First-principles data

Compound	Symmetry	Theory	Calculated energy difference ΔE (absorption onset minus band gap) [eV]	Direct absorption edge (α = 10 μm⁻¹) [eV]	Direct optical absorption coefficient α at λ = 589 nm [per μm]	Ideal PCE at 0.5 μm absorber thickness (direct transitions only) [%]
Nb₂Co₂GaBi	No. 122	r2SCAN shifted to the HSE06 gap	0.33	1.88	31	24.3
RbAuZrTe₃	No. 11	r2SCAN+rVV10 shifted to the HSE06 gap	0.39	1.64	12	10.7